formula; space group; expt.; theory; superconducting T_c within the isotropic approximation to Eliashberg theory [K]
YGe2; No. 63; YGe2 (Cc (tetragonal), I41/amd): superconducting temperature 3.8 K; isotropic Eliashberg theory in PBEsol; 2.4
CaLa3P2Te2; No. 166; -; isotropic Eliashberg theory in PBEsol; 0.0